Al₂Mo [I4₁/amd], +1% biaxial strain in the (001) plane / DFT (PBEsol) / D(E) averaged from about 0.4 eV below to about 0.4 eV above EF 0.795 states/eV per atom
ZnMn₄O₈ [C2/m], +2.4% biaxial strain in the (001) plane, other dimensions held / DFT (PBE) / D(E) averaged from about 0.4 eV below to about 0.4 eV above EF 0.314 states/eV per atom / electron spin polarization in an energy window around EF 46.17 % / maximum local spin moment 3.512 μ_B / average in-plane stress (tensile positive) 6.960 GPa
MoPt2Si3 [Pmc21], +1% uniaxial strain along [100] / DFT (r2SCAN) / D(E) averaged from about 0.4 eV below to about 0.4 eV above EF 0.199 states/eV per atom / ΔE vs. the undeformed cell 1.156 meV atom⁻¹ / σ (uniaxial, tension positive) 2.438 GPa
NbMo2ReS8 [P-6m2] / DFT (PBEsol) / D(E) averaged from about 0.4 eV below to about 0.4 eV above EF 0.403 states/eV per atom / maximum local spin moment 0.000 μ_B
IrFe2Pt [P4/mmm] / DFT (PBE) / D(E) averaged from about 0.4 eV below to about 0.4 eV above EF 0.813 states/eV per atom / maximum local spin moment 2.782 μ_B; vs experimental value: FePt0.5Ir0.5 (alloy): ordered moment = 3 μB (powder, for Fe, neutron diffraction)
In₅Ag₄Au₃ [Cm], -2.25% biaxial strain in the (010) plane / r2SCAN+rVV10 / D(E) averaged from about 0.4 eV below to about 0.4 eV above EF 0.277 states/eV per atom
NiMo₆Se₈ [R3̄] / DFT (LDA) / D(E) averaged from about 0.4 eV below to about 0.4 eV above EF 0.713 states/eV per atom / maximum local spin moment 0.000 μ_B
V₂ZrH₄ [I4₁/a], +3.6% biaxial strain in the (110) plane / DFT (PBEsol) / D(E) averaged from about 0.4 eV below to about 0.4 eV above EF 0.541 states/eV per atom
HfZr2N3 [Cm], +1.2% uniaxial strain along [001] / DFT (PBEsol) / D(E) averaged from about 0.4 eV below to about 0.4 eV above EF 0.256 states/eV per atom / ΔE vs. the undeformed cell 1.797 meV atom⁻¹ / σ (uniaxial, tension positive) 4.132 GPa
NbRu3O8 [Cmmm] / revPBE / D(E) averaged from about 0.4 eV below to about 0.4 eV above EF 0.597 states/eV per atom
Al₇CoTi₄ [Pmmm] / DFT (PBE) (remark: not the ground state) / D(E) averaged from about 0.4 eV below to about 0.4 eV above EF 0.667 states/eV per atom / electron spin polarization in an energy window around EF -9.68 % / maximum local spin moment 1.021 μ_B
NiIrSi₂ [Pmm2] / DFT (PBE) / D(E) averaged from about 0.4 eV below to about 0.4 eV above EF 0.313 states/eV per atom
WHf₃Ge₃Si₅ [P2] / r2SCAN+rVV10 / D(E) averaged from about 0.4 eV below to about 0.4 eV above EF 0.259 states/eV per atom
Ca₃AsNbO₇ [I4mm] / BLYP / D(E) averaged from about 0.4 eV below to about 0.4 eV above EF 0.067 states/eV per atom
HgCd₅Te₆ [C2/m] / PW91 (remark: doubtful) / D(E) averaged from about 0.4 eV below to about 0.4 eV above EF 0.214 states/eV per atom
Ga3NPAs [Cm], +1% biaxial strain in the (001) plane, other dimensions held / DFT (PBE) / D(E) averaged from about 0.4 eV below to about 0.4 eV above EF 0.030 states/eV per atom